First-principles data

r2SCAN+rVV10 run on tetragonal P42/nmc ZrO₂ with Al and W substituting 12.5% and 6.25% of the cations, respectively, fully relaxed, single Zr₂₆Al₄W₂O₆₄ SQS (remark: the tetragonal cell is distorted, and is tetragonal only on average) finished: CN_eff(O) = 2.9, average bond length of O = 2.064 Å
harmonic transition-state theory on r2SCAN+rVV10//rev-vdW-DF2 run on loss of one Cl atom from adsorbed MoO₂Cl₂ to the Mo(110) surface, leaving MoO₂Cl* and Cl*, at a hydrogen precoverage of 10.7 atoms per nm², surface cell area 1.12 nm² (remark: the same calculation in rev-vdW-DF2 missed its lab check on clean surfaces' barriers; the layer rearranges into a higher form than its reference, and a lower one may exist; it may split as it lands; may be too fast, as any rise to the separated fragments isn't counted) finished: log10 of the forward rate constant in s⁻¹ at 200 °C = 8.0, log10 of the forward rate constant in s⁻¹ at 300 °C = 8.8, log10 of the forward rate constant in s⁻¹ at 400 °C = 9.5
HSE06 at r2SCAN's lattice run on ordered Hf₀.₅Zr₀.₅O₂ [#7], Al–H complex (Al_Zr–Hᵢ), polar orthorhombic phase, Hf and Zr in alternate (001) planes, charge -2, C1 symmetry, local vibrational mode: the 2nd highest of 3 finished: harmonic frequency calculated in the 96-atom host supercell with one k-point = 1179 1/cm
RPBE//rev-vdW-DF2 run on Al(CH₃)ClF* → Al(CH₃)Cl* + F* on the Al-terminated Al₃Ta(110) surface (remark: this method puts whole depositions too far uphill) finished: ΔrE for separately adsorbed species = 0.64 eV
DFT-r2SCAN run on reduced-density amorphous InGaZnO₄ (ρ = 5.53 g cm⁻³), O atom (bonded to 2 In and 1 Ga; 3.62 Å from the defect) at interstitial H (charge +1; as a hydroxyl; nearest metals Zn at 2.4 Å, In at 2.6 Å, In at 2.7 Å, Ga at 2.9 Å and In at 3.4 Å) (remark: such values missed their lab check; a learned potential made the glass; includes a lasting rearrangement of the glass) finished: ¹⁷O quadrupolar coupling constant C_Q = 5.06 MHz, ηQ = 0.52
HSE06+rVV10 on r2SCAN+rVV10 geometries run on single Cr atom on free-standing pristine h-BN monolayer, initial adsorption site, periodic layer of 72 atoms per supercell finished: E_HOMO − E_vac (atom side) = -4.09 eV, lowest unoccupied molecular orbital (LUMO) energy with respect to the vacuum on the atom's side of the sheet = -1.68 eV
optB88-vdW//rev-vdW-DF2 run on Ni(CO)2 adsorbed on Ni/Si-terminated NiSi(111) (remark: the same calculation in rev-vdW-DF2 missed its lab check) finished: ΔE_form (ref. Ni(s), CH₄(g), H₂O(g), H₂(g)) = 2.32 eV
r2SCAN+rVV10 run on amorphous SiO2 with 4.1 OH per nm², reaction O-H* + MoO2Cl2 → O-MoO2Cl* + HCl at a full inhibitor layer of (3-aminopropyl)triethoxysilane (bound by APTES + H* → SiC7H18NO2* + C2H6O; 1.4 per nm²), 1.45 nm² cell (remark: an unconfirmed saddle; one patch of a glass that a learned potential made; the slab has a lower form) finished: reacting H-Cl distance at the transition state = 1.70 Å, reacting Mo-O distance at the transition state = 2.02 Å, reacting oxygen–hydrogen distance at the transition state, shortest of 3 = 1.00 Å, reacting O-H distance at the transition state, longest of 3 = 1.77 Å, reacting Mo-Cl distance at the transition state = 2.72 Å
harmonic transition-state theory on r2SCAN+rVV10//rev-vdW-DF2 run on surface reaction CHCHCHCHC(a) → CHCHCH(a) + CHC(a) over Si-terminated PtSi(011) (axes b < a < c) (remark: the same calculation in rev-vdW-DF2 missed its lab check on barriers) finished: log10 kb (s⁻¹ per site, unit coverages) at 300 °C = 0.9
ωB97X-D3(BJ) run on the gas-phase ligand exchange Ni(CH2CHCH2)Cp + Al(CH3)2Cl → NiCpCl + Al(CH2CHCH2)(CH3)2 finished: entropy change of the reaction at 298 K and 1 bar = 16.2 J/(mol K), zero-point vibrational energy contribution to the heat of reaction = -2.7 kJ/mol
transition-state theory on optB88-vdW//r2SCAN+rVV10 run on a-Si₃N₄ slab terminated by NH₂ (4.3 nm⁻²) and NH (4.3 nm⁻²), reaction RuO4 → RuO4* (in which the surface's Si-N bond parts), supercell area 1.16 nm², p_gas = 10 Pa (remark: r2SCAN+rVV10 missed its lab check on sticking probabilities; an electron probably moves on adsorption; an unconfirmed saddle; its edge-sharing tetrahedra may be unusually reactive; its electronic state is in doubt; one patch of a glass that a learned potential made; the slab has a lower form; with estimated vibrations) finished: Arrhenius activation energy of the reaction from the adsorbed state at 250 °C = 1.10 eV, log10 of the first-order rate constant for reaction of the adsorbed species, in s⁻¹, at 250 °C = 3.1
HSE06-D3(BJ)//r2SCAN+rVV10 run on Si(100)-(2×1) with two Cl per dimer, one on each dimer atom, reaction AsH3 → AsH2* + H* (opening one of the surface's Si-Si bonds), 1.18 nm² supercell (remark: not checked against measurements) finished: energy of the adsorbed products relative to the separated reactants = 0.15 eV
DFT-HSE06 run on self-trapped holes (a peroxide at charge +2) in amorphous Ga-Zn oxide (Ga:Zn = 1:1), on atoms within a few Å of an O site at the top of the valence band, originally bonded to Zn at 1.89 Å, Zn at 1.90 Å, Zn at 1.91 Å (remark: a learned potential made the glass; not checked against measurements, and a related check on crystals missed; one site in one model) finished: trap depth Ec − Et (2+/0) = 2.42 eV, trap level Et − Ev (2+/0) = 0.43 eV
r2SCAN+rVV10 run on bare (101) surface of anatase TiO₂, etch step PF3(g) → F (on 1 Ti) + PF2 (on 1 O and 1 Ti) (PF3 breaking its P-F bond), 1.16 nm² surface cell (remark: not checked against measurements) finished: activation energy from the adsorbed state = 0.75 eV, transition-state energy relative to the separated reactants = 0.24 eV, reverse barrier height = 1.49 eV, overall energy barrier (largest rise from any state to a later one) = 0.75 eV
harmonic transition-state theory on optB88-vdW//rev-vdW-DF2 run on elementary step CCCHCHCHCC* + O* → CCCHCCHCC* + OH* on Ru(101̄5) (remark: the same calculation in rev-vdW-DF2 missed its lab check on barriers) finished: common logarithm of the rate constant of the forward reaction in s⁻¹ per site, at 200 °C and unit coverages = -2.3, common logarithm of the rate constant of the forward reaction in s⁻¹ per site, at 300 °C and unit coverages = 0.4, common logarithm of the rate constant of the forward reaction in s⁻¹ per site, at 400 °C and unit coverages = 2.4, log10 kb (s⁻¹ per site, unit coverages) at 300 °C = 3.3
RPBE on r2SCAN geometries run on substitutional sodium on an tantalum site in a-Ta₅₀N₃₂O₁₈, site-averaged (remark: not checked against measurements; a learned potential made the glass; other atoms move most in some hops; some hops don't start from their lowest state; sites were chosen for an easy hop of the host's atom) finished: Em into a neighbouring V_Ta = 0.16 eV, vacancy-hop activation energy relative to Ta self-diffusion (migration barrier difference minus binding energy) = -1.79 eV